- C$_{2}$H$_{5}$ adsorbate on Ru(10-11): r²SCAN+rVV10//rev-vdW-DF2 (remark: the same calculation in rev-vdW-DF2 missed its lab check) formation energy relative to CH$_{4}$(g) and H$_{2}$(g) 0.47 eV